Simulation summary

AgAu5Ca4 (No. 123); r²SCAN; colour parameter L*: 80; a* coordinate in CIELAB color space: 2; CIELAB b*: 8; chroma in the CIE L*a*b* colour space: 9
Ir6MnV3 (No. 11); r²SCAN; E_form: -0.51 eV atom⁻¹